[r2SCAN+SOC] OsRhAl2 [Fm-3m], (110) surface, 8.4 Å film (remark: doubtful: it includes the strain energy of another functional's geometry): E_surf = 2.5 J/m^2